Fe$_{5}$Co (space group P-3m1) by r2SCAN+SOC => orbital moment μ$_{L}$ of Co for spins parallel to the c axis 0.066 Bohr magnetons, orbital contribution to the Co magnetic moment with spins oriented along the a axis 0.066 Bohr magnetons